compound; space group; case; functional; net spin moment of the cell [μB]; largest spin moment on one atom [μB]
VSeO4; P21/c; neutral O vacancy (next to 1 Se and 2 V), 48-atom cell; GGA-PBEsol; 8; 0.671
B-Ta2O5; -; N substituting for O (N_O) (site 1 of 3), 5% N; LDA; 1; 0.631